ordered Mg0.5Cd0.5Se in Pmn21, (110) facet, thickness t = 7.6 Å
functional: HSE06@PBE
calculated band gap: 1.87 eV

Zn2Cd3S3Se2 in Cm, P_S (next to 1 Cd and 3 Zn), 1 out of 9
functional: GGA-PBE
remark: doubtful: it includes the strain energy of another functional's geometry
substitution energy: 2.33 eV

CuCo in Pmmn, (001) facet, thickness t = 5.0 Å
functional: GGA-PBEsol
density of states within about 0.2 eV of the Fermi level: 1.032 states/eV per atom
spin polarisation near the Fermi level: -61.82 %
largest spin moment on one atom: 1.626 μB

Al2CoRh in P4/mmm, V_Co^0, relative to the pure elements, supercell of 32 atoms
functional: PET-OMat-S (machine-learned potential)
defect formation energy: 1.18 eV

CsRbH2 in R-3m
functional: GGA-PBE
volume: 30.4 Å³/atom

Ni2PdCo2 in I4mm, (110) facet, thickness t = 7.1 Å
functional: vdW-DF-cx
remark: doubtful: it includes the strain energy of another functional's geometry
surface energy: 2.62 J/m2

NaKGeF6 in F-43m, O_F, x_O = 16.7%
functional: HSE06@PBE
calculated gap between filled and empty levels: 3.567 eV
net spin moment of the cell: 1 μB
largest spin moment on one atom: 0.524 μB

Nb2YLaO8 in C2
functional: GGA-PBEsol
mean electron mass: 1.25 m_e

ZnHgCd3Te5 in R3m
functional: PET-OMAD-S (machine-learned potential)
bulk modulus: 42 GPa

ordered W0.5Mo0.5O3 in P4/nmm, N_O (next to 1 W), 1 out of 24
functional: B3LYP
calculated widest gap near the Fermi level: 0.524 eV
calculated gap between filled and empty levels: 0.000 eV
net spin moment of the cell: 1 μB
largest spin moment on one atom: 0.609 μB

Ge3C in C2/m, Sb substituting for Ge (4-fold site), 8.33% Sb
functional: GGA-PBE
density of states within about 0.4 eV of the Fermi level: 0.166 states/eV per atom

GeSnO4 in Cmmm, (010) surface, 13.1 Å film
functional: SevenNet-l3i5 (machine-learned potential)
surface energy: 0.93 J/m2